Simulation summary

PBE gives MgCd2SnO4 [Amm2] a formation energy per atom of -1.34 eV/atom.